[001] symmetric tilt boundary Σ17(530) in Ag (fcc)
functional: r²SCAN
largest interstitial void radius, measured to the nearest nucleus: 2.24 Å

underdense amorphous InGaZnO<sub>4</sub> of density 4.75 g/cm³, O atom (bonded to 1 Ga and 2 Zn; 3.64 Å from the defect) at interstitial H (charge -1; as a hydroxyl; nearest metals Zn at 2.5 Å, In at 2.9 Å, Ga at 3.3 Å, Ga at 3.4 Å and Zn at 3.6 Å)
functional: r²SCAN
remark: not checked against measurements; a learned potential made the glass; it may ionize in a larger cell; metals trap two of the electrons, and in HSE06 such forms are almost never as stable as charge +1; without the cell's charged background, about 0.2 eV higher per unit of positive charge; with the core hole its sign may differ
initial-state O 1s core-level shift (CLS) from the mean O binding energy in the defect-free film: -0.13 eV
initial-state chemical shift of the O 1s XPS binding energy from the same atom's defect-free value: 0.07 eV

freestanding (010)-oriented HfO<sub>2</sub> thin film 8 cation layers thick, cut from the ferroelectric orthorhombic Pca2_1 phase, polar c axis, coverage of 2 H<sub>2</sub>O per 26 Å² on each face
functional: HSE06 on r2SCAN+rVV10 geometries
remark: not checked against measurements; sensitive to the arrangement of H; the k-mesh can miss a band edge
electron affinity (EA) based on the bulk conduction band edge, averaged over the top and bottom surfaces: 1.87 eV

Br in place of one Ru atom 3.9 Å below the stepped Ru(10-15) surface
functional: rev-vdW-DF2
Br height above the topmost atoms of the clean surface: -4.07 Å
deviation of the bromine atom from the regular lattice position: 0.21 Å
shortest Br–Ru distance: 2.53 Å
Bader net atomic charge Q(Br): -0.20 e
largest host-lattice atomic displacement u<sub>max</sub>: 0.16 Å

amorphous In-Zn oxide (In:Zn = 1:2), In atom (bonded to 5 O; to 6 O without the defect; 2.93 Å from the defect) at an O vacancy (charge 0; the missing O was bonded to 4 In; nearest metals In at 1.7 Å, In at 1.8 Å, In at 2.5 Å, Zn at 2.9 Å and In at 2.9 Å)
functional: r²SCAN
remark: not checked against measurements; a learned potential made the glass; includes a lasting rearrangement of the glass; with the core hole its sign may differ
initial-state In 1s core-level shift (CLS) from the mean In binding energy in the defect-free film: -0.03 eV
initial-state chemical shift of the In 1s XPS binding energy from the same atom's defect-free value: -0.19 eV

a free-standing (-111) film of 6 cation layers cut from monoclinic (P21/c) ZrO2, bare, doped with 2 Y for Zr and 1 O vacancy per 44 Å² cell, dopants in the second cation layer
functional: r2SCAN+rVV10
remark: this method missed its lab check
ΔE<sub>seg</sub> of Y from the middle of the slab (favorable if < 0): -0.295 eV per Y

amorphous multicomponent oxide with In, Ga and Zn cations in a mole ratio of 2:1:1, Zn atom (neighbours O at 1.91, 1.93 and 1.99 Å; H at 1.66 Å; nearest metal Zn at 2.74 Å; 1.66 Å from the defect) at an O vacancy holding one H (charge -1; as H on metal; the missing O was bonded to 2 In and 2 Zn; nearest metals Zn at 1.5 Å, Zn at 2.1 Å, In at 2.5 Å, In at 2.5 Å and In at 2.9 Å)
functional: LAK ΔSCF on r2SCAN geometries
remark: not checked against measurements; a learned potential made the glass; it may ionize in a larger cell; metals trap two of the electrons, and in HSE06 such forms are almost never as stable as charge +1; includes a lasting rearrangement of the glass; without the cell's charged background, about 0.2 eV higher per unit of positive charge
zinc 2p core-level binding energy minus its mean value in the film without defects: -0.12 eV

the gas-phase ion-pair formation e⁻ + Al(nPr)Cl2 → Al(nPr)Cl⁺ + Cl⁻ + e⁻
functional: B2GP-PLYP-D3(BJ)//ωB97X-D3(BJ)
remark: not checked against measurements
thermodynamic energy threshold E<sub>thr</sub> at 0 K: 8.10 eV